Al2SnO5 (Cmcm) | HSE06 | theoretical band-gap energy 5.10 eV